| crystal | functional | result |
|---|---|---|
| solute-decorated Σ11(332) Rh GB (variant 2, int. C at site 1, int. H at site 2, sub. S at the loose site, sub. C at the tight site) | HSE06 (our DFT code, on a learned potential's structure, coarse mesh) | GB segregation energy E_seg per defect -0.31 eV; grain-boundary energy γGB 0.99 J m⁻² |
| Σ5(210) grain boundary in rhodium with sulfur segregated to interstitial site 1 | r2SCAN (VASP, on a learned potential's structure, cutoff ev: 450, mesh ang: 32, semicore: True) | GB segregation energy E_seg per defect -1.96 eV |